Simulation summary

W(110) with 3.5×10¹⁴ cm⁻² Cl adsorbed on the terrace, etch step *WO2 + *Cl → WO2Cl(g) (the W is an adatom, and takes Cl from the terrace), periodic surface cell, 1.13 nm² in area
functional: RPBE//r2SCAN+rVV10
remark: not checked against measurements
energy of reaction to the adsorbed products, desorption energy not included: 0.30 eV

bare β-Si3N4(0001), reaction HfCl4 → HfCl3* + Cl* (dissociative adsorption), 1.50 nm² cell
functional: rev-vdW-DF2//r2SCAN+rVV10
remark: not checked against measurements
E$_{rxn}$ at the most stable site found (product vs. separated reactants): -5.62 eV